Calculated properties

Gd₃RbK₂S₆ (gadolinium rubidium potassium sulfide) (C2/m, no. 12)
functional: DFT (r2SCAN)
remark: without LO-TO splitting
highest zone-center phonon: 268 cm⁻¹

GaAl₂Sb₃ (gallium aluminum antimonide) (C222₁, no. 20)
functional: DFT (r2SCAN)
remark: without LO-TO splitting
highest zone-center phonon: 334 cm⁻¹

Ti₂Si₃C₅ (P3m1, no. 156), cell parameters taken from W₂Si₃C₅
functional: DFT (PBEsol)
remark: without LO-TO splitting
highest zone-center phonon: 797 cm⁻¹

BaSrTe₂ (barium strontium telluride) (R3̄m, no. 166), uniaxial strain ∥ [112̄0]: +3%
functional: optB86b-vdW
remark: without LO-TO splitting
highest zone-center phonon: 131 cm⁻¹

Y₃RuZn₂ intermetallic (P4/mmm, no. 123)
functional: optB88-vdW
remark: without LO-TO splitting
highest zone-center phonon: 192 cm⁻¹

CaHgCl2 (R-3m)
functional: DFT (r2SCAN)
remark: without LO-TO splitting
highest zone-center phonon: 267 cm⁻¹

wurtzite-kesterite copper zinc silicon sulfide, ε_biax = +1.5% in the (001) plane
functional: DFT (r2SCAN)
remark: without LO-TO splitting
highest zone-center phonon: 497 cm⁻¹

In₃Al₂P₂Sb₃ (R3m, no. 160), ε_biax = +1.5% in the (0001) plane
functional: DFT (r2SCAN)
remark: without LO-TO splitting
highest zone-center phonon: 417 cm⁻¹